Computed values

[r²SCAN+rVV10] Ti4WRu3 intermetallic [P4/mmm]: average volume per atom = 14.7 Å³/atom
[r2SCAN] RuAl8 intermetallic [I4/mmm], (100) slab, 12.6 Å film: nearest-neighbor distance averaged over all atoms = 2.685 Å, extent of the slab's atomic coordinates along the surface normal = 11.08 Å, closest atom–atom distance = 2.621 Å
[r2SCAN] V5B2Ge [I4/mcm]: unit-cell parameter a = 5.787 Å, cell length c = 10.82 Å
[HSE06] HfZr2N (hafnium zirconium nitride) [Immm], (100) slab, 9.9 Å film: computed band gap = 0.00 eV
[HSE06] BaIrNiAs2 [I-4m2], (100) surface, 6.0 Å film: computed band gap = 0.00 eV
[r²SCAN+D3(BJ)] ordered Sn0.5Ge0.5O2 [C2/m], (001) slab, 14.8 Å film: EA = 5.59 eV
[MS-PBEl] Zr2WSi2 (zirconium tungsten silicide) [P4/mbm], (100) slab, 13.3 Å film (remark: doubtful: it includes the strain energy of another functional's geometry): γ_surf = 2.57 J m⁻²
[LAK] Mg2ZrAgAuGa2 [P2/m] (remark: doubtful): absorption index k at 589 nm = 2.308
[SCAN+rVV10] CaLa2O2 (calcium lanthanum oxide) [I4/mmm], (100) slab, 8.2 Å film: WF = 2.56 eV
[HSE06] BaRh2GeP, (100) film, about 8 Å thick, with Co for the outermost Rh: computed band gap = 0.00 eV
[PBEsol] ScZrRuFe intermetallic [F-43m], (110) slab, 11.1 Å film: computed band gap = 0.00 eV
[vdW-DF3-opt1] SrPtCuGa2 intermetallic [P4/nmm]: formation energy per atom = -0.62 eV atom⁻¹